compound, system, method, remark, result
aqueous cleavage of the Si-O bond of Si(CH3)2(OSi(CH3)3)-OSi(CH3)3 by acid hydrolysis with H3O⁺, "3 extra explicit H2O, [etchant] = 1 M, direct route, no adduct", r2SCAN-D4/SMD//B3LYP-D4, "this method missed its lab check; the vibrations don't confirm a saddle; probably too high, as the hydronium must stay beside the bond", "Gibbs energy of the transition state relative to the separated reactants (Si-O forms, Si-O breaks and H transfer, 25 °C) 91.6 kJ/mol"
Zr-N bond-breaking reaction in wet etching of an oxidized zirconium nitride surface (modeled as the cluster Zr(OH)3-NHZr(OH)3) by aqueous OH⁻, "hydrolysis reaction, 3 additional explicit waters, etchant concentration 1 mol/L", r2SCAN-D4/SMD//B3LYP-D4, "this method missed its lab check; no saddle was found, so a constrained structure stands in for it; includes the metal's uptake of water; the metal may hold too few waters; forms with a further bridge, which can be much lower, were left out", "ΔG‡ (Zr–N cleavage, 25 °C, vs. separated reactants) -109.2 kJ/mol"
wet-chemical step in which aqueous OH⁻ breaks the Si-Cl bond on post-halogen-etch silicon (modeled as the cluster SiH2(SiH3)-Cl), "3 extra explicit H2O, [etchant] = 1 M, direct route, no adduct", ωB97M-V/C-PCM//B3LYP-D4, "this method missed its lab check; no saddle was found, so a constrained structure stands in for it; in ωB97M-V/SMD it lies below a neighboring minimum, so is no barrier from that side", "ΔG‡ relative to separated reactants (Si-O forming, Si-Cl breaking, H transfer, 25 °C) 33.2 kJ/mol"
the aqueous cleavage of the Si-F bond of Si(SiH3)3-F (a cluster model of silicon after a halogen's etch) by acid hydrolysis with H3O⁺, "1 further explicit water, etchant at 1 mol/L, direct path with no adduct", ωB97M-V/SMD//B3LYP-D4, "this method missed its lab check; no saddle was found, so a constrained structure stands in for it; with so few waters the separated reactants lie too high, so the etchant seems too reactive", "ΔG‡ relative to separated reactants (Si-O forming, Si-F breaking, H transfer, 25 °C) 102.8 kJ/mol"
HBr-mediated Ge–Te bond scission in the GeTe model cluster GeH2(OH)-TeGeH3 in water, "direct reaction with 1 M pre-associated etchant without forming an adduct, 3 extra explicit solvent waters", PBE0-D3(BJ)/SMD//B3LYP-D4, this method missed its lab check; the vibrations don't confirm a saddle, transition-state free energy relative to infinitely separated reactants at 25 °C (Ge–Br bond forms as Ge–Te bond breaks) 58.2 kJ/mol
aqueous cleavage of the Si-Cl bond of Si(SiH3)3-Cl (a cluster model of silicon after a halogen's etch) by water (helped by F⁻), "3 extra explicit H2O, [etchant] = 1 M, direct route, no adduct", ωB97M-V/C-PCM//B3LYP-D4, "this method missed its lab check; no saddle was found, so a constrained structure stands in for it", "ΔG‡ relative to separated reactants (Si-O forming, Si-Cl breaking, H transfer, 25 °C) 36.0 kJ/mol"
the aqueous cleavage of the Ge-Te bond of GeH2(OH)-TeGeH3 (a cluster model of GeTe) by H3PO4, "3 further explicit waters, etchant at 1 mol/L, direct path with no adduct", ωB97M-V/C-PCM//B3LYP-D4, this method missed its lab check; the vibrations don't confirm a saddle, transition-state free energy relative to infinitely separated reactants at 25 °C (Ge–O bond forms as Ge–Te bond breaks) 79.8 kJ/mol
wet-chemical step in which aqueous OH⁻ breaks the Si-Cl bond on post-halogen-etch silicon (modeled as the cluster Si(SiH3)3-Cl), "3 extra explicit H2O, [etchant] = 1 M, direct route, no adduct", DLPNO-CCSD(T)/CBS//B3LYP-D4 plus ωB97M-V/SMD solvation, "this method missed its lab check; in ωB97M-V/SMD it lies below a neighboring minimum, so is no barrier from that side", "Gibbs free energy of the transition state (Si–O formation, Si–Cl cleavage, 2 H transfers) relative to the separated reactants at 25 °C 44.1 kJ/mol"
aqueous-phase oxidation of the Ge-H bond in the Ge(GeH3)2(OH)-H cluster model of Ge by the HO2⁻ anion, "3 additional explicit water molecules, 1 M etchant, single-step oxidation", ωB97M-V/SMD//B3LYP-D4, "this method missed its lab check; probably too high, as this functional overestimates saddles with a long O-O bond", "Gibbs energy of activation Δ‡G from separate reactants (T = 25 °C, making Ge–O and H–O, breaking Ge–H and O–O, transferring 2 H) 128.9 kJ/mol"
aqueous oxidation of the Si-H bond of Si(BH3⁻)(SiH3)(OH)-H (a cluster model of silicon with boron) by H2O2, "3 additional explicit water molecules, 1 M etchant, single-step oxidation", ωB97M-V/C-PCM//B3LYP-D4, "this method missed its lab check; probably too high, as this functional overestimates saddles with a long O-O bond", "Gibbs energy of activation Δ‡G from separate reactants (T = 25 °C, making Si–O and H–O, breaking Si–H and O–O, transferring 4 H) 138.9 kJ/mol"
the aqueous oxidation of the Ge-H bond of Ge(GeH3)2(OH)-H (a cluster model of germanium) by peracetic acid, "3 further explicit waters, etchant at 1 mol/L, one-step oxidation", ωB97M-V/SMD//B3LYP-D4, "this method missed its lab check; probably too high, as this functional overestimates saddles with a long O-O bond", "Gibbs free energy of the transition state (Ge–O and H–O formation, Ge–H and O–O cleavage) relative to the separated reactants at 25 °C 114.5 kJ/mol"
aqueous oxidation of the Si-H bond of Si(SiH3)3-H (a cluster model of silicon) by H2O2 with HF, "one-step oxidation mechanism, with 3 additional explicit waters, etchant as a preformed complex at 1 M", ωB97M-V/SMD//B3LYP-D4, "this method missed its lab check; probably too high, as this functional overestimates saddles with a long O-O bond", "Gibbs energy of activation Δ‡G from separate reactants (T = 25 °C, making Si–O and H–O, breaking Si–H and O–O, transferring 4 H) 163.5 kJ/mol"
the aqueous oxidation of the Si-H bond of SiH(SiH3)2-H (a cluster model of silicon) by H2O2 with HF, "3 further explicit waters, etchant at 1 mol/L, its parts already together, one-step oxidation", ωB97M-V/C-PCM//B3LYP-D4, "this method missed its lab check; probably too high, as this functional overestimates saddles with a long O-O bond", "Gibbs energy of activation Δ‡G from separate reactants (T = 25 °C, making Si–O and H–O, breaking Si–H and O–O, transferring 2 H) 166.5 kJ/mol"
"aqueous-phase oxidation of the germanium–hydrogen bond of Ge(GeH3)F2-H, a cluster representing germanium, by peroxyacetic acid", "3 additional explicit water molecules, 1 M etchant, single-step oxidation", ωB97M-V/C-PCM//B3LYP-D4, "this method missed its lab check; probably too high, as this functional overestimates saddles with a long O-O bond", "Gibbs energy of the transition state relative to the separated reactants (2 Ge-O bonds form, H-O forms, Ge-H breaks, O-O breaks and 2 H transfers, 25 °C) 142.9 kJ/mol"
the aqueous oxidation of the Si-Ge bond of Si(GeH3)(OH)2-GeH3 (a cluster model of SiGe) by H2SO5, "3 further explicit waters, etchant at 1 mol/L, its parts already together, one-step oxidation", ωB97M-V/SMD//B3LYP-D4, this method missed its lab check; a structure keeps a stray imaginary mode, "Gibbs energy of the transition state relative to the separated reactants (Si-O forms, Ge-O forms, Si-Ge breaks, O-O breaks and 2 H transfers, 25 °C) 97.6 kJ/mol"
Ge–H oxidation reaction between the germanium model cluster GeH(GeH3)2-H and H2O2 in water, "3 additional explicit water molecules, 1 M etchant, single-step oxidation", ωB97M-V/C-PCM//B3LYP-D4, "this method missed its lab check; probably too high, as this functional overestimates saddles with a long O-O bond", "Gibbs energy of activation Δ‡G from separate reactants (T = 25 °C, making Ge–O and H–O, breaking Ge–H and O–O, transferring 4 H) 172.5 kJ/mol"
"Zr–O bond scission in aqueous Zr(OH)3-OZr(OH)3, a molecular model of ZrO2, by H2O with the aid of NH3", "hydrolysis reaction, 3 additional explicit waters, etchant concentration 1 mol/L", PBE0-D3(BJ)/SMD//B3LYP-D4, "this method missed its lab check; in ωB97M-V/SMD it lies below a neighboring minimum, so is no barrier from that side; includes the metal's uptake of water; the metal may hold too few waters; forms with a further bridge, which can be much lower, were left out", "ΔG‡ (Zr–O cleavage, 25 °C, vs. separated reactants) -6.7 kJ/mol"
Si-H oxidation in Si(GeH3)2(SiH3)-H (SiGe model cluster) by CH3COOOH(aq), "3 additional explicit water molecules, 1 M etchant, single-step oxidation", ωB97M-V/SMD//B3LYP-D4, "this method missed its lab check; probably too high, as this functional overestimates saddles with a long O-O bond", "Gibbs energy of the transition state relative to the separated reactants (Si-O forms, H-O forms, Si-H breaks, O-O breaks and H transfer, 25 °C) 140.0 kJ/mol"
Si-O acid hydrolysis of Si(CH3)3-OSi(CH3)3 by H3O⁺(aq), "3 extra explicit H2O, [etchant] = 1 M, direct route, no adduct", ωB97M-V/SMD//B3LYP-D4, "this method missed its lab check; a structure keeps a stray imaginary mode; probably too high, as the hydronium must stay beside the bond", "Gibbs energy of the transition state relative to the separated reactants (Si-O forms and Si-O breaks, 25 °C) 83.5 kJ/mol"
the aqueous cleavage of the Si-Si bond of SiH2(SiH3)-SiH3 (a cluster model of silicon) by HF with HCl, "3 further explicit waters, etchant at 1 mol/L, its parts already together, direct path with no adduct", ωB97M-V/SMD//B3LYP-D4, this method missed its lab check, "ΔG‡ relative to separated reactants (Si-F forming, Si-Si breaking, 3 H transfers, 25 °C) 132.5 kJ/mol; ΔG_PC relative to isolated reactants (T = 25 °C) -62.4 kJ/mol"